| Crystal | Symmetry | Theory | Bulk modulus [GPa] |
|---|---|---|---|
| Sc3Ni2Cd | P4/mmm | HSE06 | 88 |
| ZrSnS2Te2 | P-3m1 | BEEF-vdW | 18 |